Crystal & Space group & Case & Functional & Remark & Result \\
\hline
CuAsF$_{7}$ & Imma & - & r2SCAN & - & calculated smallest valence-to-conduction band separation at the same k-point 1.59 eV \\
Ta$_{2}$HgO$_{6}$ & R32 & - & r2SCAN & - & V/N 13 A^3/atom \\
H$_{3}$O$_{5}$BeAs & P1 & - & r2SCAN & - & ΔE$_{f}$ -1.5 eV per atom \\
FeCa$_{2}$O$_{3}$Cl$_{2}$ & C2/m & double counting: following, kelvin: 600 & PBEsol+DMFT at 600 K, paramagnetic & - & PM-phase electronic gap within DMFT 1.3 eV; maximum persistent local moment μ$_{loc}$ (one Cartesian component, paramagnetic DMFT) 3.8 μB; largest equal-time local moment along one axis in DMFT 3.96 μB \\
Mn$_{3}$CuCsS$_{4}$ & Ima2 & - & PBE & - & mass density 3.48 g/cm³; signed distance to the hull of all other phases (positive above) -21 meV atom⁻¹; cohesive energy (E$_{coh}$) 3.90 eV per atom \\
Pb$_{2}$Cs$_{2}$S$_{3}$ & R32 & - & r2SCAN & - & mass density 4.35 g/cm³; cohesive energy (E$_{coh}$) 3.16 eV per atom \\
NaH$_{2}$BS$_{3}$O$_{12}$ & P1 & - & r2SCAN+rVV10 & - & ΔE$_{f}$ -1.6 eV per atom \\
FeMg$_{4}$O$_{5}$ & R-3m & - & r2SCAN+U & the magnetic order is undecided & magnetization M 0.4 μB/atom \\